First-principles data

InGaZnO₄ (amorphous, low density, 5.24 g/cm³), O atom (neighbours Zn at 1.92 Å (which has 4 O), Zn at 2.00 Å (4 O), In at 2.21 Å (5 O), In at 2.23 Å (6 O)), defect-free, quenched sample 5, 1 eV broadening, energy scale calibrated to ZnO's measured peak by r2SCAN with a full core hole (remark: such values missed their lab check; a learned potential made the glass) -> O K-edge absorption threshold (taken at a cross-section of 0.25 Mb) 532.23 eV, O K-edge XAS centroid (528–548 eV) 538.52 eV, O K-edge XAS peak position (1st of 2 peaks) 534.0 eV, energy position of oxygen K-edge XANES peak 2 of 2 538.7 eV
amorphous In-Ga-Zn oxide (In:Ga:Zn = 1:2:1), O atom (of a hydroxyl; neighbours Ga at 1.99 Å (which has 5 O), Zn at 2.25 Å (4 O), In at 2.28 Å (6 O); H at 1.003 Å; 1.0 Å from the defect) at interstitial H (charge +1; as a hydroxyl; nearest metals Zn at 2.3 Å, In at 2.4 Å, Ga at 2.6 Å, In at 2.6 Å and Ga at 2.8 Å), 1 eV broadening, energy scale calibrated to ZnO's measured peak by LAK with a full core hole on r2SCAN geometries (remark: such values missed their lab check; a learned potential made the glass) -> O K-edge absorption threshold (taken at a cross-section of 0.25 Mb) 533.39 eV, O K-edge XAS centroid (528–548 eV) 539.49 eV, O K-edge XAS peak position (1st of 3 peaks) 537.5 eV, energy position of oxygen K-edge XANES peak 2 of 3 539.3 eV, O K-edge XANES peak position (peak 3 of 3) 547.0 eV